Calculated properties

transition-state theory on RPBE with r2SCAN+rVV10's prefactor gives N_1 on Ta(110) (remark: the same calculation in r2SCAN+rVV10 missed its lab check on barriers) a k_hop per path along the easiest direction (T = 25 °C) of 2.5e-09 s⁻¹, a k_hop per path along the easiest direction (T = 100 °C) of 5.2e-05 s⁻¹, a k_hop per path along the easiest direction (T = 250 °C) of 4.2 s⁻¹ and a k_hop per path along the easiest direction (T = 400 °C) of 2300 s⁻¹.